DFT results

r2SCAN+rVV10 run on aniline adsorbed on α-cristobalite SiO2(101) with 4.9 Si-H per nm², coverage 0.61 per nm², intact finished: shortest hydrogen bond donated by the adsorbate's N-H group, H···O distance = 2.24 Å
r2SCAN+rVV10 run on NH2 on hydroxylated MgO(111) bearing 13.1 bridging OH groups per nm², coverage 1.09 per nm², intact finished: shortest hydrogen bond donated by the adsorbate's N-H group, H···O distance = 2.18 Å, largest change in nitrogen-hydrogen bond length on adsorption = 0.007 Å
r2SCAN+rVV10 run on Si(OEt)4 adsorbed on GaN(0001), with OH on three in four of the top Ga atoms and H2O on the rest, coverage 0.95 per nm², intact (remark: the slab has an unscreened polarization field; the surface is metastable, as it has a lower form) finished: shortest H···O hydrogen-bond distance (surface O-H donor) = 1.67 Å, largest change in silicon-oxygen bond length on adsorption = 0.022 Å, largest change in carbon-oxygen bond length on adsorption = 0.022 Å
r2SCAN+rVV10 run on EtOH adsorbed on AlN(10-10), with one NH2 on each top Al and one H on each top N, coverage 1.08 per nm², intact finished: shortest hydrogen bond donated by the adsorbate's O-H group, H···N distance = 1.70 Å, largest change in oxygen-hydrogen bond length on adsorption = 0.051 Å